Compound; Symmetry; Method; Remark; Result
I4/mmm Ca2ZnN2(001) on P-4m2 InGaAs2(100) [zincblende (110)]; -; r2SCAN+rVV10 with HSE06 band edges; -; "Ev(Ca₂ZnN₂) - Ev(InGaAs₂) 0.294 eV; Ec(Ca₂ZnN₂) - Ec(InGaAs₂) 1.33 eV"
YOI on SnS; -; r2SCAN+rVV10; -; "Eb 13.2 meV/Å^2; interlayer distance 3.66 angstrom; interface dipole energy -0.155 eV"
V₆Ga₂H; P-4m2; DFT (r2SCAN); -; volume per atom 12.7 Å³ per atom
NiSb₂(010) deposited on Ag₂ZnSiS₄(010); -; r2SCAN+rVV10 with HSE06 band edges; this method failed a lab check: a barrier's change between two metals on one substrate; "n-type Schottky barrier 1.52 eV; p-type Schottky barrier 1.46 eV"
I4/mmm ZrAl3(001) on P21/c Ag2SiS3(001); -; r2SCAN+rVV10; -; "shortest nearest-neighbor distance across the interface 2.68 angstrom; interface dipole potential 0.142 eV"
TiC(100)/NiO(100); -; r2SCAN+rVV10; -; "shortest nearest-neighbor distance across the interface 2.10 angstrom; interface dipole potential 0.768 eV"
Re₃Y/a-HfO₂; -; DFT (r2SCAN); "a learned potential made the glass; this method failed a lab check: effective work function on HfO₂"; effective work function 3.50 eV
C2/m MgV2O6(001) on P63/mmc MoSe2(0001); -; r2SCAN+rVV10 with HSE06 band edges; -; "Ev(MgV₂O₆) - Ev(MoSe₂) -2.72 eV; Ec(MgV₂O₆) - Ec(MoSe₂) -0.144 eV"
AlP(110) deposited on Rb₂S(110); -; r2SCAN+rVV10 with HSE06 band edges; -; "Ev(AlP) - Ev(Rb₂S) 0.947 eV; Ec(AlP) - Ec(Rb₂S) 0.253 eV"
P4/mcc TaTe4(110) on Fm-3m Co2MnSi(110); -; r2SCAN+rVV10; -; "ideal work of separation (W_sep) 1.71 J m-2; shortest nearest-neighbor distance across the interface 2.50 angstrom; contact potential -0.868 eV"
MoO3 on BiTeI; -; r2SCAN+rVV10; unreliable, as it has next to no gap; "Eb 8.32 meV/Å^2; interlayer distance 3.17 angstrom; interface dipole energy 0.773 eV"
GaSb/Al0.125Ga0.875As0.125Sb0.875 on InAs(001); -; HSE06+SOC; -; "Ec(Al₀.₁₂₅Ga₀.₈₇₅As₀.₁₂₅Sb₀.₈₇₅) - Ec(GaSb) -0.0688 eV; Ev(GaSb) - Ev(Al₀.₁₂₅Ga₀.₈₇₅As₀.₁₂₅Sb₀.₈₇₅) 0.107 eV; calculated band gap Eg of GaSb 0.610 eV; calculated band gap Eg of Al₀.₁₂₅Ga₀.₈₇₅As₀.₁₂₅Sb₀.₈₇₅ 0.648 eV"
GaAs(110)/IrP₃(110); -; r2SCAN+rVV10; -; "ideal work of separation (W_sep) 1.70 J m-2; shortest nearest-neighbor distance across the interface 2.25 angstrom; interface dipole potential 0.202 eV"
Pt(111)/RbNdO₂(0001); -; r2SCAN+rVV10; this method failed a lab check: work of separation; ideal work of separation (W_sep) 0.657 J m-2
amorphous SiO₂–HfO₂ dielectric stack incorporating a layer of Ca–Nb–O with cation fractions of 75% Ca and 25% Nb; -; DFT (r2SCAN); a learned potential made the glass; "threshold voltage shift -0.777 V; added stack thickness Δt 2.35 angstrom; energy difference ΔE per cation relative to the parent oxide crystal -0.610 eV"
TiGa₃(101) deposited on MgCO₃(10-14); -; r2SCAN+rVV10 with HSE06 band edges; this method failed a lab check: a barrier's change between two metals on one substrate; "n-type Schottky barrier 2.52 eV; p-type Schottky barrier 4.63 eV"